Simulation summary

DFT-HSE06 run on zinc oxide, nearest-neighbor Ag_Zn–H_i pair, charge +1, spin 1/2, about Cs symmetry, nucleus: Zn with 4 O at 1.96 to 2.01 Å, 3.76 Å from the atom with the most spin (remark: sensitive to the k-mesh) finished: quadrupole coupling eQVzz/h of ⁶⁷Zn = 6.89 MHz, field-gradient asymmetry η = 0.63, net spin on the atom (in its Voronoi cell) = 0.007 electrons, net s spin on the atom (in its PAW sphere) = -0.001 electrons, net p spin on the atom (in its PAW sphere) = 0.002 electrons, net d spin on the atom (in its PAW sphere) = 0.006 electrons